We ran r2SCAN+D3(BJ) on W4S5Se3 in Pm (+3% biaxial strain in the (001) plane, other dimensions held) and found that its hole effective mass (harmonic mean over directions) is 0.648 m₀, its E_strain is 28.23 meV/atom and its mean in-plane normal stress in the tension-positive convention is 7.610 GPa.